compound & symmetry & system & method & remark & WF [eV] \\
\hline
Ti2Ru3Al & P4/mmm & (110) surface, 8.6 Å film & N12 & - & 4.26 \\
MgScRhPd & F-43m & (110) surface, 6.7 Å film & r2SCAN+SOC & - & 4.02 \\
orthorhombic AgMgBa & Pnma & (0 0 1) surface, 13.5 Å film & r2SCAN meta-GGA & - & 2.22 \\
rhombohedral PtLa$_2$Ba & R$\bar{3}$m & (11$\bar{2}$0) surface, 10.6 Å film & HSE06 hybrid DFT & - & 2.65 \\
tetragonal Ti$_4$N$_5$ & I4/m & (1 0 0) surface, 9.9 Å film & DFT (PBEsol) & - & 3.46 \\
orthorhombic IrRuLa$_4$ & Cmmm & (1 0 0) surface, 14.1 Å film & HSE06 hybrid DFT & - & 2.62 \\
orthorhombic BiAu$_2$Sr$_2$ & Cmmm & (1 1 0) surface, 13.5 Å film & r2SCAN meta-GGA & doubtful & 2.60 \\
L12 Co$_3$Ta & - & (3 1 1) surface, 6.5 Å film & DFT (PBEsol) & - & 4.45 \\